## Zr5Al11 (P4mm, #99)
r2SCAN results
L*: 79
CIE a*: 1
CIELAB b* (+ yellow, − blue): 2
metric chroma C*ab: 2

## Sc3NiCu2Al3 (P-62m, #189)
r2SCAN results
L*: 80
CIE a*: 1
CIELAB b* (+ yellow, − blue): 3
metric chroma C*ab: 3

## Sc2AuC (P63/mmc)
r2SCAN results
L*: 77
CIE a*: -3
CIELAB b* (+ yellow, − blue): -4
metric chroma C*ab: 5

## YCu2Si2 (I4/mmm, #139)
r2SCAN results
L*: 75
CIE a*: 4
CIELAB b* (+ yellow, − blue): 0.00
metric chroma C*ab: 4

## Pd6CuZn2 (Fmmm, #69)
r2SCAN results
L*: 81
CIE a*: 1
CIELAB b* (+ yellow, − blue): 6
metric chroma C*ab: 6

## LaRh2IrB (P4/mmm, #123)
r2SCAN results
L*: 77
CIE a*: -2
CIELAB b* (+ yellow, − blue): 0.00
metric chroma C*ab: 2

## ScHfZnGa (F-43m, #216)
r2SCAN results
L*: 79
CIE a*: 1
CIELAB b* (+ yellow, − blue): 5
metric chroma C*ab: 5

## Zr4AuSnC2 (P-6m2)
r2SCAN results
L*: 75
CIE a*: -4
CIELAB b* (+ yellow, − blue): 3
metric chroma C*ab: 5

## ZnAl3 (Pm-3m, #221)
r2SCAN results
L*: 94
CIE a*: -2
CIELAB b* (+ yellow, − blue): -2
metric chroma C*ab: 2

## CaCuGa6 (P4/mmm, #123)
r2SCAN results
L*: 83
CIE a*: -1
CIELAB b* (+ yellow, − blue): 0.00
metric chroma C*ab: 1

## BaZn2In2 (I4/mmm)
r2SCAN results
L*: 80
CIE a*: 2
CIELAB b* (+ yellow, − blue): 0.00
metric chroma C*ab: 2

## BaPd3Ag2 (P6/mmm, #191)
r2SCAN results
L*: 79
CIE a*: 2
CIELAB b* (+ yellow, − blue): 3
metric chroma C*ab: 4

## In3Sn (Fm-3m)
r2SCAN results
L*: 96
CIE a*: 0.00
CIELAB b* (+ yellow, − blue): 0.00
metric chroma C*ab: 1

## CoNiP6 (C2/m, #12)
r2SCAN results
L*: 74
CIE a*: -2
CIELAB b* (+ yellow, − blue): -4
metric chroma C*ab: 4

## ScCu2Ga2 (Immm, #71)
r2SCAN results
L*: 74
CIE a*: 5
CIELAB b* (+ yellow, − blue): 4
metric chroma C*ab: 6

## ScNi5Sb (P4/mmm, #123)
r2SCAN results
L*: 83
CIE a*: 2
CIELAB b* (+ yellow, − blue): 5
metric chroma C*ab: 5

## CaScPt2Ga (I-4m2, #119)
r2SCAN results
L*: 70
CIE a*: -3
CIELAB b* (+ yellow, − blue): 4
metric chroma C*ab: 5

## Pd3Pb2As (Cmc21, #36)
r2SCAN results
L*: 81
CIE a*: 0.00
CIELAB b* (+ yellow, − blue): 3
metric chroma C*ab: 3

## Hf2NiPtCu2Al2 (P-4m2, #115)
r2SCAN results
L*: 71
CIE a*: 6
CIELAB b* (+ yellow, − blue): 2
metric chroma C*ab: 6

## AgInGa6 (Pmm2, #25)
r2SCAN results
L*: 93
CIE a*: -1
CIELAB b* (+ yellow, − blue): 0.00
metric chroma C*ab: 1

## In3Ga8 (Immm, #71)
r2SCAN results
L*: 91
CIE a*: -1
CIELAB b* (+ yellow, − blue): -1
metric chroma C*ab: 1

## LaMgCoGa2 (P4/mmm)
r2SCAN results
L*: 76
CIE a*: 0.00
CIELAB b* (+ yellow, − blue): 1
metric chroma C*ab: 1

## SrPdAg2In (Imm2, #44)
r2SCAN results
L*: 86
CIE a*: 2
CIELAB b* (+ yellow, − blue): 10
metric chroma C*ab: 11

## LaMgAg (P-6m2, #187)
r2SCAN results
L*: 85
CIE a*: -1
CIELAB b* (+ yellow, − blue): 14
metric chroma C*ab: 14